Simulation summary

compound & space group & functional & remark & result \\
\hline
Ti5P2Te4 & #166 & r2SCAN+rVV10 & metallic, and in good metals electrons carry most of the heat & bulk modulus divided by modulus of rigidity 1.68; longitudinal wave velocity 4.31 km s⁻¹; shear wave velocity 2.48 km s⁻¹; average elastic wave velocity v_m 2.75 km s⁻¹; Debye temperature 300 K; minimum lattice thermal conductivity 0.69 W/(m·K) \\
Fe5Sm3O12 garnet & - & r2SCAN+U & - & NN Fe–O separation 1.88 Å; NN Sm–O separation 2.40 Å \\
YPu4O10 & I4/m & r2SCAN+U & - & NN Pu–O separation 2.30 Å; NN Y–O separation 2.36 Å \\
C13H12N4O7 & #2 & r2SCAN & - & r2SCAN E_g w/o SOC 2.06 eV \\
YBS3O12 & #15 & r2SCAN & - & Y 4d PDOS per atom integrated over occupied states 1.1; VBM-referenced center of mass of the occupied Y 4d partial DOS -4.71 eV; B 2p PDOS per atom integrated over occupied states 1.1; VBM-referenced center of mass of the occupied B 2p partial DOS -7.90 eV; S 3p PDOS per atom integrated over occupied states 1.2; VBM-referenced center of mass of the occupied S 3p partial DOS -6.50 eV \\
intermetallic Mg5Zr & #123 & r2SCAN & - & R at λ = 450 nm 79 %; R at λ = 550 nm 80 %; R at λ = 633 nm 78 %; R at λ = 650 nm 78 % \\
intermetallic Mn3FeIr4 & #47 & r2SCAN with spin–orbit coupling & - & m_orb(Fe) for M ∥ b 0.086 μB; m_orb(Fe) for M ∥ c 0.084 μB \\
platinum(II) sulfide (PtS) & #84 & r2SCAN & - & m_e* (∥ ab) 0.56 m_0; electron effective mass along the c axis 1.0 m_0 \\
intermetallic BaSn2Bi2 & #166 & r2SCAN+rVV10 & - & real part of the dielectric constant at a wavelength of 633 nm 19; ε_2 at 633 nm 30 \\
LuLiTeS & #156 & r2SCAN+rVV10 shifted to the HSE06 gap & - & refractive index perpendicular to the c axis at 589 nm 2.67; c-axis refractive index at 589 nm 2.40 \\
ordered Rb0.5K1.5AgSb & #6 & HSE06 & - & calculated min. direct gap 1.88 eV; calculated fundamental gap including spin–orbit effects 1.66 eV; calculated minimum vertical band gap in the presence of SOC 1.85 eV \\
NaSnBrF2 & P21/m & r2SCAN & - & calculated band gap 3.59 eV \\